- diffusion of Fe along the boundary of a Σ7 (321)[-111] symmetric tilt bicrystal of fcc Al: RPBE (remark: the same calculation in r2SCAN missed its lab check; metastable, as the host can rebuild around the defect) energy of the Fe–vacancy pair on the Al lattice sites above the Fe ground-state configuration there 0.56 eV